Computed values

| compound | case | functional | remark | electric quadrupole coupling constant C_Q of the O-17 nucleus [MHz] | quadrupolar asymmetry |
|---|---|---|---|---|---|
| amorphous InGaZnO4 (cooled at 270 K/ps) | O atom (bonded to 2 In, 1 Ga and 1 Zn; 3.44 Å from the defect) at interstitial H (charge -1; as a hydroxyl; nearest metals Ga at 2.4 Å, In at 2.6 Å, In at 2.6 Å, Zn at 3.0 Å and Ga at 3.2 Å) | DFT (r2SCAN) | such values missed their lab check; a learned potential made the glass; it may ionize in a larger cell; metals trap two of the electrons, and in HSE06 such forms are almost never as stable as charge +1; includes a lasting rearrangement of the glass | 3.06 | 0.88 |